According to LAK, Ga4AlSb5 (space group I-4) (remark: doubtful) has an electron effective mass of 0.06 electron masses. According to PBEsol+D3, CaZn3S4 (space group Amm2) has an electron effective mass of 0.19 electron masses. According to RPBE, Zr3Si5C8 (space group P3m1) (+2% uniaxial strain parallel to [0001]) has an electron effective mass of 0.84 electron masses. At the r²SCAN+D3(BJ) level, ordered In0.375Ga0.625Se0.75S0.25 (space group P3m1) ((0001)-plane biaxial strain: +2%, cell clamped out of plane) shows an electron effective mass of 0.14 electron masses. According to GGA-PBEsol, Ti2N2O (space group Cmc21) (+1.5% (010) biaxial strain) has an electron effective mass of 0.99 electron masses. According to PW91, PbSO4 (space group Pmn21) has an electron effective mass of 0.80 electron masses. According to GGA-PBEsol, ordered In0.4Ga0.6P (space group R3m) has an electron effective mass of 0.11 electron masses. According to r²SCAN, beta-Zr2N2S (applied [1-100]–[11-20] shear of +0.75%) has an electron effective mass of 0.43 electron masses. At the GGA-PBE level, ordered Si0.5Ge2.5N4 (space group I-4) (+1.5% (001) biaxial strain) shows an electron effective mass of 0.24 electron masses. At the WC level, Cs2InBiF6 (space group Fm-3m) shows an electron effective mass of 0.42 electron masses. At the GGA-PBE level, Sn3GeO8 (space group P2) (+2% uniaxial strain along [010], other dimensions held) shows an electron effective mass of 0.11 electron masses. According to AM05, ordered Ga0.25Al0.75N (space group C2/m) (+2% (001) biaxial strain) has an electron effective mass of 0.32 electron masses.